Relaxed structures from a DFT study of a Ga dangling bond (backed by three N) near the interface of SiO2 on GaN(1-100)

They can include metastable forms and reference structures, such as a clean host or a free molecule. Learned potentials proposed many of the starting structures, and made any amorphous part.

A reaction's end (Ga80H5N80O70Si35, charge +1), relaxed in r2SCAN:
270
Lattice="12.7344 0 0 0 10.3688 0 -0.7418 0.9081 25.2844" pbc="T T T"
N 10.898 4.712 0.415
Ga 10.91 2.738 0.592
N 4.577 4.845 0.631
Ga 10.938 7.943 0.647
Ga 1.397 8.048 0.609
N 10.857 9.897 0.642
N 1.468 10.038 0.6
Ga 1.409 2.8 0.683
N 7.718 4.622 0.705
N 1.4 4.753 0.67
Ga 7.743 8.023 0.694
Ga 4.598 2.888 0.801
Ga 4.553 8.066 0.802
N 4.626 10.02 0.828
Ga 7.737 2.707 0.943
N 7.703 9.991 0.905
Ga 12.525 0.244 1.492
Ga 9.344 5.371 1.547
Ga 12.486 5.43 1.468
N 12.516 2.194 1.573
Ga 2.971 5.486 1.595
N 9.348 7.319 1.627
N 12.551 7.382 1.589
Ga 9.352 0.218 1.721
Ga 2.99 0.287 1.691
N 2.986 2.238 1.684
N 9.41 2.163 1.726
Ga 6.172 5.433 1.655
N 2.924 7.427 1.676
N 6.163 7.376 1.686
Ga 6.153 0.273 1.836
N 6.117 2.212 1.833
Ga 12.515 2.829 3.411
N 2.975 4.816 3.438
N 9.353 4.78 3.422
N 12.509 4.791 3.351
Ga 12.535 8.013 3.422
N 12.532 9.977 3.375
Ga 9.377 2.828 3.519
Ga 2.971 2.86 3.5
N 6.156 4.808 3.499
Ga 2.945 8.031 3.502
Ga 6.162 8.006 3.521
Ga 9.356 7.977 3.463
N 9.357 9.934 3.527
N 2.97 9.988 3.502
Ga 6.153 2.858 3.605
N 6.153 9.954 3.613
Ga 1.355 5.435 4.337
Ga 10.951 5.425 4.345
Ga 7.775 0.234 4.449
Ga 10.968 0.229 4.377
Ga 1.356 0.255 4.367
N 1.361 2.211 4.382
N 7.78 2.193 4.449
N 10.967 2.186 4.413
Ga 4.55 5.449 4.4
Ga 7.773 5.428 4.388
N 1.359 7.386 4.417
N 4.543 7.394 4.428
N 7.767 7.372 4.422
N 10.962 7.374 4.392
Ga 4.544 0.254 4.455
N 4.541 2.208 4.461
Ga 1.367 2.842 6.214
Ga 10.946 2.836 6.232
N 1.368 4.798 6.197
N 4.562 4.802 6.245
N 7.766 4.792 6.236
N 10.943 4.792 6.206
Ga 1.374 8.024 6.247
Ga 10.96 8.014 6.23
N 1.372 9.98 6.216
N 10.956 9.968 6.227
Ga 4.556 2.849 6.27
Ga 7.771 2.838 6.266
Ga 4.55 8.024 6.264
Ga 7.763 8.016 6.254
N 4.549 9.974 6.278
N 7.764 9.967 6.279
Ga -0.211 5.434 7.145
Ga 2.954 5.44 7.136
Ga 6.169 5.435 7.147
Ga 9.361 5.428 7.149
N -0.21 2.197 7.159
N 2.954 2.202 7.152
N 6.166 2.202 7.169
N 9.36 2.198 7.185
N -0.195 7.385 7.209
N 2.955 7.392 7.208
N 6.152 7.385 7.172
N 9.369 7.379 7.16
Ga -0.202 10.611 7.154
Ga 2.95 10.616 7.157
Ga 6.155 10.614 7.155
Ga 9.368 10.611 7.152
Ga -0.221 2.844 8.974
Ga 2.963 2.847 8.963
Ga 9.348 2.842 9.013
Ga 6.17 2.85 8.986
N -0.212 4.8 9
N 2.958 4.803 8.981
N 6.175 4.801 8.998
N 9.356 4.791 9.003
Ga 6.148 8.024 9.002
Ga 9.374 8.023 8.982
N -0.199 9.972 8.998
N 2.959 9.978 8.996
N 6.149 9.974 8.987
N 9.358 9.979 8.993
Ga -0.179 8.023 9.053
Ga 2.958 8.032 9.054
N 1.374 2.184 9.866
N 4.571 2.194 9.877
N 10.937 2.207 9.941
Ga 7.773 5.417 9.931
Ga 10.934 5.423 9.945
Ga 1.375 5.464 9.913
Ga 4.564 5.453 9.869
N 7.768 7.367 9.867
Ga 1.382 10.587 9.933
Ga 4.555 10.601 9.897
Ga 7.744 10.63 9.867
Ga 10.95 10.616 9.906
N 7.742 2.219 9.958
N 4.553 7.4 9.986
N 10.955 7.376 9.955
N 1.404 7.407 10.089
Ga 1.361 2.882 11.624
Ga 7.782 8.042 11.645
Ga 4.556 2.873 11.654
N 1.372 4.841 11.74
N 4.571 4.82 11.688
N 4.537 9.97 11.727
N 7.729 9.99 11.674
N 10.952 9.963 11.729
Ga 7.735 2.849 11.798
Ga 10.938 2.86 11.764
N 7.786 4.787 11.813
N 10.911 4.806 11.804
Ga 4.576 8.03 11.841
Ga 10.957 8.014 11.771
N 1.393 9.945 11.774
Ga 1.404 8.018 12.011
N 2.956 2.236 12.526
N -0.168 2.157 12.616
N 9.34 2.159 12.648
Ga 6.153 5.406 12.649
N 6.253 7.356 12.623
Ga 9.334 10.593 12.594
Ga 2.992 5.437 12.655
N 9.323 7.435 12.661
Ga 6.148 10.531 12.652
Ga -0.206 10.552 12.698
Ga 2.966 10.608 12.701
N 6.089 2.14 12.752
Ga -0.22 5.388 12.752
Ga 9.355 5.456 12.814
N -0.245 7.337 12.912
N 3.103 7.381 13.12
H 9.384 2.438 13.63
Si 2.806 2.885 14.116
Si -0.009 2.774 14.243
O 3.01 4.439 14.166
O 5.967 4.422 14.205
O 6.073 9.562 14.206
O 9.15 9.796 14.195
H 2.959 10.358 14.206
Si 5.851 2.859 14.316
O -0.168 4.361 14.26
Si 6.371 7.986 14.272
Si 9.22 8.2 14.267
O -0.207 9.63 14.281
Si 12.156 8.089 14.522
O 9.512 5.044 14.586
O 1.476 2.315 14.794
O 4.221 2.34 14.896
Si 3.632 7.483 14.902
O 7.828 7.621 14.902
O 5.213 7.088 14.959
O 10.608 7.782 14.954
O 11.612 1.941 15.053
H 4.242 1.501 15.386
O 6.529 2.109 15.531
O 3.682 8.921 15.703
O 2.848 6.44 15.848
O 0.173 7.377 15.751
Si 9.371 4.707 16.154
O 7.903 4.081 16.394
Si 11.367 2.292 16.615
O 10.4 3.557 16.636
Si 7.284 2.689 16.859
O 8.262 1.458 17.108
O 0.056 2.689 17.253
O 9.541 5.864 17.263
Si 3.882 9.139 17.322
O 10.778 1.025 17.419
Si 0.084 7.571 17.375
Si 2.771 6.393 17.485
O 0.387 9.149 17.58
O 2.781 10.288 17.657
O 1.23 6.567 17.934
O 3.622 7.682 17.981
O 5.275 9.627 18.011
O 6.376 2.992 18.134
O 3.406 5.066 18.144
Si 9.357 1.06 18.199
O 11.455 7.262 18.157
Si 1.419 9.973 18.497
Si 10.095 6.526 18.63
Si 0.427 2.491 18.818
O 9.008 10.011 18.798
O 0.795 0.949 19.084
O 1.65 3.437 19.139
O 8.928 7.505 19.154
O 9.386 2.231 19.318
O 4.171 2.793 19.345
Si 3.111 4.004 19.347
Si 5.752 2.56 19.559
Si 5.626 9.841 19.617
O 11.921 2.939 19.725
O 1.831 8.981 19.674
O 6.055 1.011 19.841
O 10.429 5.588 19.929
Si 8.545 8.894 19.857
O 6.929 8.969 20.058
Si 10.578 2.387 20.416
O 4.299 9.559 20.52
O 6.362 3.408 20.794
O 3.162 4.653 20.812
Si 2.908 8.759 20.841
O 10.889 0.9 20.929
O 3.305 7.215 20.892
O 8.162 5.317 21.157
O 5.488 5.836 21.225
O 9.417 9.099 21.221
Si 9.763 5.072 21.328
O 10.084 3.486 21.482
Si 3.889 5.883 21.53
Si 6.688 4.793 21.564
O 12.057 8.985 21.775
Si 10.713 9.911 21.792
O 2.059 9.137 22.148
O 10.349 5.762 22.706
Si 0.579 9.287 22.796
O 3.487 5.801 23.106
O 0.321 10.877 23.111
O 6.695 4.688 23.184
O 10.536 10.442 23.3
O 2.636 0.894 23.842
O 8.217 11.051 23.822
O 8.274 6.614 23.942
O 5.434 11.081 23.887
Si 9.88 6.473 24.099
O 5.631 6.835 24.135
O 0.545 8.428 24.159
Si 9.75 1.047 24.283
Si 1.101 1.293 24.258
Si 6.901 5.869 24.261
O 10.096 2.612 24.362
O 0.793 2.857 24.364
Si 4.04 6.633 24.368
O 10.443 7.935 24.362
Si 6.867 1.178 24.545
Si 4.036 1.31 24.5
O 4.081 2.906 24.542
O 3.472 8.111 24.518
H 7.054 8.734 24.471
O 6.962 2.751 24.665
H 0.69 6.002 24.988

A reaction's end (Ga80H5N80O70Si35, charge +1), relaxed in r2SCAN:
270
Lattice="12.7344 0 0 0 10.3688 0 -0.7418 0.9081 25.2844" pbc="T T T"
N 10.897 4.707 0.418
Ga 10.908 2.734 0.595
N 4.575 4.844 0.628
Ga 1.397 8.044 0.603
N 10.855 9.893 0.646
N 1.466 10.033 0.601
Ga 1.407 2.796 0.685
N 7.716 4.614 0.702
N 1.399 4.749 0.671
Ga 10.936 7.939 0.651
Ga 7.742 8.02 0.696
Ga 4.596 2.886 0.802
Ga 4.553 8.064 0.808
N 4.625 10.017 0.833
Ga 7.735 2.702 0.947
N 7.701 9.988 0.908
Ga 12.524 0.239 1.494
Ga 9.341 5.366 1.545
Ga 12.484 5.426 1.469
N 12.515 2.189 1.577
Ga 2.971 5.482 1.594
N 9.346 7.314 1.631
N 12.552 7.378 1.59
Ga 9.351 0.213 1.724
Ga 2.987 0.284 1.693
N 2.984 2.235 1.688
N 9.409 2.158 1.73
Ga 6.172 5.428 1.652
N 2.922 7.423 1.677
N 6.163 7.372 1.69
Ga 6.151 0.269 1.84
N 6.114 2.209 1.837
Ga 12.513 2.824 3.414
N 2.973 4.812 3.439
N 9.35 4.776 3.424
N 12.507 4.787 3.353
Ga 12.534 8.008 3.423
N 12.53 9.973 3.379
Ga 9.374 2.823 3.522
Ga 2.969 2.856 3.503
N 6.154 4.804 3.499
Ga 2.942 8.026 3.503
Ga 6.161 8.001 3.524
Ga 9.353 7.972 3.465
N 9.354 9.93 3.531
N 2.968 9.983 3.506
Ga 6.151 2.854 3.608
N 6.15 9.95 3.618
Ga 1.353 5.43 4.338
Ga 10.947 5.42 4.345
Ga 10.965 0.224 4.379
Ga 1.354 0.251 4.371
N 1.359 2.207 4.386
N 10.965 2.181 4.417
Ga 4.549 5.445 4.4
Ga 7.771 5.423 4.39
N 1.357 7.382 4.42
N 4.541 7.39 4.432
N 7.765 7.368 4.427
N 10.96 7.37 4.394
Ga 4.541 0.249 4.459
Ga 7.773 0.229 4.454
N 4.538 2.203 4.466
N 7.777 2.188 4.454
Ga 1.363 2.838 6.217
Ga 10.941 2.831 6.236
N 1.365 4.794 6.199
N 4.559 4.798 6.247
N 7.762 4.787 6.239
N 10.938 4.787 6.206
Ga 1.371 8.019 6.25
Ga 10.955 8.009 6.232
N 1.369 9.975 6.223
N 10.951 9.963 6.231
Ga 4.553 2.845 6.274
Ga 7.769 2.833 6.271
Ga 4.547 8.019 6.267
Ga 7.76 8.011 6.258
N 4.546 9.97 6.285
N 7.76 9.962 6.285
Ga 2.951 5.435 7.136
Ga 12.518 5.428 7.144
N 2.95 2.198 7.157
N 6.163 2.197 7.175
N 9.358 2.193 7.191
N 12.521 2.193 7.164
Ga 6.166 5.429 7.15
Ga 9.357 5.423 7.154
N -0.198 7.38 7.212
N 2.953 7.388 7.213
N 6.149 7.38 7.177
N 9.366 7.374 7.165
Ga -0.209 10.608 7.153
Ga 2.948 10.613 7.161
Ga 6.153 10.61 7.16
Ga 9.364 10.607 7.158
Ga -0.229 2.841 8.979
Ga 2.96 2.844 8.968
Ga 6.171 2.845 8.993
Ga 9.343 2.837 9.021
N -0.22 4.796 8.998
N 2.954 4.8 8.981
N 6.17 4.797 9.002
N 9.353 4.786 9.006
Ga 6.149 8.014 9.007
Ga 9.37 8.017 8.988
N -0.211 9.964 9.001
N 2.956 9.975 9.01
N 6.148 9.966 8.997
N 9.352 9.973 9
Ga -0.187 8.014 9.055
Ga 2.956 8.025 9.059
N 1.369 2.18 9.873
N 4.564 2.187 9.88
Ga 4.559 5.446 9.874
Ga 7.769 5.409 9.941
Ga 1.367 5.46 9.907
N 7.765 7.361 9.873
Ga 1.362 10.588 9.912
Ga 4.564 10.6 9.891
Ga 7.742 10.629 9.879
Ga 10.94 10.614 9.913
N 7.741 2.215 9.964
N 10.934 2.203 9.951
Ga 10.929 5.415 9.953
N 4.55 7.398 9.994
N 10.951 7.369 9.961
N 1.399 7.406 10.092
Ga 1.353 2.893 11.635
Ga 4.576 2.869 11.664
N 1.358 4.842 11.727
N 4.561 4.814 11.688
Ga 7.777 8.032 11.655
N 7.72 9.98 11.682
N 10.947 9.953 11.736
Ga 7.72 2.842 11.819
Ga 10.933 2.857 11.78
N 7.785 4.782 11.813
N 10.907 4.801 11.812
Ga 10.951 8.002 11.778
N 1.38 9.931 11.785
N 4.538 9.956 11.765
Ga 4.581 8.001 11.854
Ga 1.4 7.99 12.014
N 2.948 2.234 12.531
Ga 2.959 10.695 12.483
N -0.165 2.151 12.62
N 6.251 7.338 12.632
Ga 9.323 10.591 12.6
N 6.09 2.144 12.732
N 9.338 2.153 12.655
Ga 2.98 5.418 12.652
Ga 6.151 5.379 12.671
N 9.321 7.429 12.666
Ga -0.234 10.558 12.708
Ga 6.166 10.557 12.691
Ga -0.224 5.373 12.767
Ga 9.345 5.447 12.822
N -0.243 7.328 12.919
N 3.102 7.376 13.118
H 9.367 2.425 13.64
Si 2.892 2.878 14.183
O 5.949 4.406 14.197
O 2.89 4.456 14.161
O 6.067 9.544 14.208
O 9.149 9.792 14.199
Si 0.029 2.759 14.255
Si 5.751 2.83 14.343
O -0.164 4.342 14.268
Si 6.375 7.973 14.279
Si 9.221 8.197 14.271
O -0.153 9.619 14.279
H 2.349 10.557 14.272
Si 12.169 8.085 14.529
H 2.982 10.16 14.5
O 9.5 5.057 14.594
O 1.511 2.275 14.777
O 4.258 2.313 14.815
Si 3.634 7.453 14.892
O 7.833 7.615 14.909
O 5.215 7.084 14.979
O 10.619 7.797 14.951
O 11.648 1.914 15.056
O 6.655 2.138 15.446
O 3.659 8.939 15.63
O 0.177 7.379 15.766
O 2.842 6.439 15.85
Si 9.374 4.717 16.165
O 7.909 4.13 16.469
Si 11.373 2.292 16.608
O 10.399 3.546 16.601
Si 7.283 2.704 16.825
O 8.266 1.483 17.128
O 0.055 2.711 17.249
O 9.611 5.88 17.255
Si 3.893 9.192 17.268
O 10.787 1.033 17.423
Si 0.096 7.598 17.39
Si 2.789 6.422 17.489
O 0.386 9.183 17.565
O 2.772 10.311 17.599
O 3.649 7.728 17.92
O 1.254 6.61 17.952
O 5.28 9.668 17.972
O 6.32 2.975 18.072
Si 9.364 1.077 18.202
O 3.432 5.112 18.167
O 11.479 7.296 18.193
Si 1.432 10.003 18.471
Si 10.118 6.541 18.637
Si 0.439 2.519 18.81
O 9.029 10.02 18.795
O 0.828 0.981 19.074
O 1.645 3.49 19.115
O 8.937 7.511 19.148
O 9.402 2.241 19.328
Si 3.115 4.028 19.346
O 4.155 2.803 19.354
Si 5.743 2.572 19.519
O 1.851 9.005 19.641
Si 5.631 9.863 19.583
O 11.938 2.947 19.733
O 6.058 1.029 19.828
Si 8.55 8.903 19.843
O 10.444 5.6 19.937
O 6.931 8.982 20.022
Si 10.594 2.394 20.423
O 4.307 9.572 20.491
O 6.374 3.435 20.74
O 3.161 4.666 20.818
Si 2.917 8.775 20.816
O 10.903 0.907 20.94
O 3.313 7.229 20.868
O 8.172 5.329 21.158
O 5.493 5.851 21.224
O 9.414 9.107 21.215
Si 9.772 5.078 21.33
O 10.098 3.495 21.488
Si 6.693 4.801 21.544
Si 3.892 5.9 21.521
O 12.057 8.984 21.773
Si 10.714 9.913 21.79
O 2.06 9.143 22.123
O 10.357 5.766 22.71
Si 0.585 9.287 22.785
O 3.482 5.822 23.096
O 0.322 10.875 23.109
O 6.695 4.681 23.167
O 10.534 10.435 23.303
O 2.635 0.887 23.847
O 8.216 11.047 23.828
O 8.274 6.605 23.945
O 5.433 11.077 23.892
Si 9.881 6.47 24.102
O 5.634 6.827 24.135
O 0.558 8.429 24.151
Si 9.75 1.041 24.285
Si 1.1 1.289 24.259
Si 6.901 5.856 24.253
O 10.096 2.606 24.366
O 0.793 2.853 24.367
Si 4.041 6.636 24.365
O 10.443 7.931 24.369
Si 6.865 1.176 24.548
Si 4.035 1.306 24.503
O 4.077 2.902 24.545
O 3.48 8.117 24.521
H 7.054 8.73 24.473
O 6.959 2.749 24.668
H 0.689 5.996 24.989

A reaction's end (Ga80H5N80O70Si35, charge +1), relaxed in HSE06:
270
Lattice="12.7344 0 0 0 10.3688 0 -0.7418 0.9081 25.2844" pbc="T T T"
N 10.895 4.704 0.425
Ga 10.905 2.729 0.6
N 4.573 4.837 0.632
Ga 1.393 8.045 0.611
N 1.462 10.035 0.607
Ga 1.404 2.794 0.692
N 7.715 4.611 0.706
N 1.395 4.746 0.677
Ga 10.932 7.936 0.66
Ga 7.738 8.017 0.702
N 10.851 9.89 0.653
Ga 4.593 2.877 0.806
Ga 4.551 8.057 0.809
N 4.621 10.011 0.834
Ga 7.731 2.695 0.943
N 7.697 9.986 0.91
Ga 12.519 0.238 1.5
Ga 9.339 5.363 1.549
Ga 12.483 5.424 1.475
N 12.511 2.187 1.579
Ga 2.967 5.478 1.597
N 9.342 7.311 1.632
N 12.55 7.376 1.593
Ga 9.346 0.211 1.725
Ga 2.986 0.281 1.695
N 2.982 2.231 1.688
N 9.403 2.155 1.728
Ga 6.17 5.424 1.655
N 2.92 7.42 1.676
N 6.158 7.367 1.69
Ga 6.146 0.267 1.839
N 6.112 2.205 1.835
Ga 12.509 2.821 3.416
N 2.97 4.808 3.438
N 9.347 4.773 3.422
N 12.504 4.784 3.354
Ga 12.531 8.005 3.426
N 12.526 9.97 3.38
Ga 9.37 2.819 3.521
Ga 2.966 2.852 3.504
N 6.152 4.799 3.497
Ga 2.94 8.022 3.502
Ga 6.157 7.997 3.524
Ga 9.349 7.969 3.467
N 9.35 9.927 3.529
N 2.964 9.98 3.504
Ga 6.148 2.85 3.607
N 6.147 9.947 3.614
Ga 1.35 5.426 4.338
Ga 10.944 5.417 4.345
Ga 1.351 0.247 4.37
Ga 10.961 0.22 4.38
N 1.355 2.203 4.382
N 7.774 2.184 4.45
N 10.96 2.178 4.413
Ga 4.546 5.44 4.399
Ga 7.768 5.419 4.388
N 1.355 7.377 4.416
N 4.538 7.385 4.428
N 7.762 7.363 4.424
N 10.956 7.366 4.392
Ga 4.538 0.244 4.457
Ga 7.769 0.225 4.453
N 4.536 2.199 4.46
Ga 1.36 2.832 6.215
Ga 10.938 2.826 6.233
N 1.361 4.789 6.194
N 4.557 4.793 6.241
N 7.761 4.782 6.234
N 10.934 4.782 6.202
Ga 1.367 8.015 6.246
Ga 10.951 8.005 6.23
N 1.365 9.971 6.217
N 10.947 9.959 6.228
Ga 4.551 2.839 6.27
Ga 7.766 2.827 6.268
Ga 4.544 8.014 6.263
Ga 7.757 8.006 6.255
N 4.543 9.965 6.278
N 7.757 9.958 6.28
N 2.948 2.193 7.148
Ga 2.948 5.429 7.13
Ga 6.164 5.423 7.144
Ga 9.354 5.417 7.149
Ga 12.514 5.422 7.14
N 6.16 2.192 7.166
N 9.355 2.188 7.185
N 12.517 2.188 7.157
N -0.203 7.375 7.204
N 2.949 7.382 7.203
N 6.146 7.374 7.169
N 9.362 7.369 7.161
Ga -0.21 10.602 7.152
Ga 2.945 10.607 7.156
Ga 6.149 10.604 7.157
Ga 9.36 10.601 7.156
Ga -0.23 2.832 8.974
Ga 2.957 2.834 8.961
Ga 6.166 2.837 8.985
Ga 9.341 2.83 9.017
N -0.227 4.79 8.989
N 2.951 4.793 8.97
N 6.17 4.79 8.99
N 9.35 4.781 8.999
Ga -0.192 8.012 9.046
Ga 2.953 8.022 9.048
Ga 6.145 8.012 8.997
Ga 9.365 8.012 8.985
N -0.211 9.961 8.994
N 2.952 9.967 8.995
N 6.143 9.961 8.988
N 9.349 9.968 8.996
N 1.366 2.174 9.86
N 4.563 2.181 9.866
N 10.932 2.197 9.943
Ga 1.363 5.45 9.892
Ga 4.558 5.436 9.857
Ga 7.767 5.402 9.93
Ga 10.925 5.409 9.946
N 7.759 7.356 9.869
Ga 1.371 10.58 9.92
Ga 4.551 10.592 9.893
Ga 7.735 10.62 9.873
Ga 10.941 10.607 9.907
N 7.737 2.208 9.954
N 4.547 7.388 9.979
N 10.948 7.364 9.955
N 1.395 7.396 10.076
Ga 1.362 2.87 11.627
Ga 7.77 8.029 11.648
Ga 4.562 2.847 11.654
N 1.35 4.831 11.708
N 4.565 4.801 11.665
N 4.528 9.957 11.734
N 7.713 9.974 11.679
N 10.945 9.951 11.729
Ga 7.717 2.833 11.807
Ga 10.936 2.848 11.773
N 7.786 4.775 11.8
N 10.902 4.796 11.805
Ga 4.586 8.019 11.824
Ga 10.945 8.003 11.77
N 1.384 9.931 11.765
Ga 1.376 8.006 11.981
N 2.948 2.236 12.515
N -0.165 2.147 12.616
N 9.336 2.146 12.64
Ga 2.977 5.381 12.608
Ga 6.149 5.366 12.643
N 6.24 7.329 12.627
Ga 2.958 10.646 12.636
Ga 9.321 10.584 12.588
N 6.089 2.142 12.727
Ga -0.223 5.367 12.747
N 9.314 7.423 12.657
Ga -0.215 10.55 12.693
Ga 6.14 10.551 12.665
Ga 9.341 5.44 12.814
N -0.246 7.323 12.908
N 3.108 7.352 13.096
H 9.364 2.414 13.623
O 2.907 4.46 14.143
Si 0.039 2.765 14.244
Si 2.896 2.875 14.156
O 5.957 4.412 14.18
O 6.025 9.534 14.194
O 9.142 9.782 14.186
H 2.821 10.394 14.171
Si 5.751 2.839 14.33
O -0.17 4.345 14.25
Si 6.369 7.973 14.258
Si 9.214 8.191 14.256
O -0.19 9.614 14.266
Si 12.152 8.084 14.512
O 9.468 5.066 14.596
O 1.516 2.308 14.777
O 4.263 2.338 14.813
Si 3.627 7.365 14.807
O 7.82 7.626 14.896
O 10.608 7.782 14.937
O 5.206 7.105 14.995
O 11.663 1.931 15.061
H 3.376 9.718 15.095
O 6.653 2.16 15.448
O 3.657 8.928 15.655
O 2.822 6.453 15.832
O 0.165 7.404 15.765
Si 9.362 4.728 16.163
O 7.9 4.148 16.493
Si 11.369 2.31 16.601
O 10.388 3.556 16.588
Si 7.272 2.721 16.828
O 8.25 1.502 17.147
O 0.036 2.731 17.272
O 9.607 5.881 17.263
O 10.777 1.049 17.408
Si 0.087 7.602 17.383
Si 3.911 9.18 17.377
Si 2.779 6.4 17.467
O 0.387 9.179 17.597
O 2.774 10.29 17.582
O 1.261 6.626 17.937
O 3.684 7.686 17.886
O 5.287 9.661 18.044
O 6.303 2.98 18.074
O 3.419 5.093 18.136
Si 9.365 1.097 18.2
O 11.483 7.286 18.192
Si 1.433 10.005 18.484
Si 10.115 6.547 18.638
Si 0.437 2.526 18.82
O 9.028 10.043 18.8
O 0.846 0.989 19.068
O 1.653 3.484 19.12
O 8.945 7.534 19.14
O 9.425 2.253 19.329
Si 3.113 4.037 19.347
O 4.163 2.826 19.386
Si 5.751 2.595 19.531
O 1.922 9.023 19.636
Si 5.659 9.886 19.655
O 11.958 2.946 19.768
Si 8.572 8.921 19.848
O 6.066 1.055 19.854
O 10.44 5.62 19.945
O 6.956 9.004 20.063
Si 10.601 2.406 20.436
O 4.333 9.601 20.552
O 6.395 3.453 20.741
O 3.145 4.717 20.794
O 3.35 7.265 20.905
Si 2.94 8.801 20.855
O 10.9 0.923 20.959
O 8.177 5.347 21.164
O 5.496 5.848 21.231
O 9.435 9.116 21.213
Si 9.775 5.094 21.338
O 10.098 3.512 21.487
Si 3.901 5.913 21.533
Si 6.705 4.813 21.554
O 12.063 9.001 21.777
Si 10.72 9.927 21.802
O 2.05 9.171 22.127
O 10.355 5.77 22.721
Si 0.579 9.302 22.799
O 3.489 5.813 23.102
O 0.315 10.885 23.123
O 6.711 4.688 23.172
O 10.526 10.434 23.313
O 8.211 11.043 23.836
O 2.629 0.889 23.855
O 5.426 11.072 23.896
O 8.277 6.608 23.959
Si 9.882 6.468 24.116
O 5.633 6.818 24.14
O 0.561 8.439 24.155
Si 9.742 1.037 24.296
Si 1.098 1.293 24.272
Si 6.905 5.859 24.263
O 10.087 2.599 24.375
O 0.791 2.853 24.375
Si 4.043 6.625 24.375
O 10.446 7.924 24.382
Si 4.03 1.301 24.51
O 3.482 8.102 24.525
H 7.04 8.73 24.472
Si 6.859 1.169 24.552
O 4.072 2.893 24.55
O 6.947 2.741 24.665
H 0.684 5.988 24.996
